Calculated properties

At the PET-OMat-S (machine-learned potential) level, Nb<sub>2</sub>Ru<sub>3</sub>Co<sub>3</sub> (P-4m2, #115) (under uniaxial strain of -1% in the [100] direction) shows a strain-induced change in total energy of 0.719 meV atom⁻¹ and a longitudinal stress in uniaxial tension (+) or compression (−) of -1.629 GPa.
At the r2SCAN level, Al5BN6 (P3m1) (at 7.5 GPa) shows an orientationally averaged effective hole mass (harmonic average) of 0.850 m_e.
According to LDA, MgCd<sub>2</sub>ZnO<sub>4</sub> (P3m1, #156) has an orientationally averaged effective hole mass (harmonic average) of 0.291 m_e.
At the PBEsol level, GaScO<sub>3</sub> (Cm, #8) (in the GaAlO<sub>3</sub> lattice) shows a theoretical smallest direct gap of 3.101 eV.